With r2SCAN with independent particles and HSE06's gap, we obtain for K2NbO3(OH) [Cm] (gap: HSE06, wavelength: 589, thickness: 500) a spread in the absorption edge across light polarizations of 1.31 eV, an absorption coefficient at 589 nm of 0.00 per μm, an IPA optical dielectric constant of 3.58 and a V_d of 25.8.